Calculated properties

ZnHgSeTe in C2 | vdW-DF3-opt1 (remark: doubtful: it includes the strain energy of another functional's geometry) | formation energy referenced to the I-42m phases of Hg2SeTe and Zn2SeTe 7.394 meV/atom
Zn3Hg5Se4Te4 in P1 | r2SCANh (remark: doubtful: it includes the strain energy of another functional's geometry) | formation energy referenced to the I-42m phases of Hg2SeTe and Zn2SeTe 14.88 meV/atom